Computed values

r2SCAN+U predicts that MgMn2Fe2(PO4)4 (space group #1) has a field gradient Vzz (Mg) of 1.67 ×10²¹ V/m², a field gradient's asymmetry (Mg) of 0.11, a quadrupole coupling size (Mg) of 8.03 MHz and a highest NQR line (Mg) of 2.40 MHz.
r2SCAN meta-GGA predicts that La2Ir3CuSb4 (space group #115) has a field gradient Vzz (La) of -3.21 ×10²¹ V/m², a field gradient's asymmetry (La) of 0.38, a quadrupole coupling size (La) of 16.0 MHz, a highest NQR line (La) of 3.38 MHz, a field gradient Vzz (Cu) of -0.88 ×10²¹ V/m² and a field gradient's asymmetry (Cu) of 0.00.
r2SCAN meta-GGA gives LiCa2RuO6 (space group #14) a mean Bader basin volume (Li) of 2.9 Å³, a mean Bader basin volume (Ca) of 11.3 Å³, a mean Bader basin volume (Ru) of 8.7 Å³ and a mean Bader basin volume (O) of 13.0 Å³.
r2SCAN meta-GGA gives CaAu2P (space group #8) a states at the Fermi level of 0.43 per eV per atom.
r2SCAN meta-GGA predicts that La6Ru2RhPt (space group #146) has an interband ε2 (3 eV) of 16 and an interband ε2 (5 eV) of 7.1.
r2SCAN meta-GGA gives barium dititanate (space group #5) a bulk over shear modulus of 1.87, a longitudinal sound speed of 6.66 km/s, a transverse sound speed of 3.72 km/s, a mean sound speed of 4.14 km/s, a Debye temperature of 528 K and a minimum lattice thermal conductivity of 1.4 W/(m K).
r2SCAN meta-GGA predicts that Ti2Fe12P7 (space group #174) has a largest spin moment within a sphere of 2.38 μB.
r2SCAN meta-GGA gives Hf3Fe2Ni (space group #123) a net moment of 0.24 μB per atom.
r2SCAN meta-GGA predicts that Ca3Rh2Pt2Ge4 (space group #71) has an interband ε2 (3 eV) of 8.7 and an interband ε2 (5 eV) of 5.6.
r2SCAN meta-GGA predicts that MnNiRhSn (space group F-43m) has a log moment slope with log volume of 0.60 and a hydrostatic bulk modulus of 162 GPa.
r2SCAN meta-GGA predicts that TaRh6Pt2 (space group C2/m) has a states at the Fermi level per eV per atom of its element (Ta 5d) of 0.32, a states at the Fermi level per eV per atom of its element (Rh 4d) of 1.12 and a states at the Fermi level per eV per atom of its element (Pt 5d) of 0.78.
r2SCAN+rVV10 predicts that Sc2PBr2 (space group #164) has a plasma frequency of 3.27 eV, a rms Fermi velocity of 5.69 ×10⁵ m/s, a resistivity times mean free path of 26.7 ×10⁻¹⁶ Ω m², a lowest plasma frequency of 0.51 eV, a highest plasma frequency of 3.98 eV and a resistivity times mean free path along best axis of 17.9 ×10⁻¹⁶ Ω m².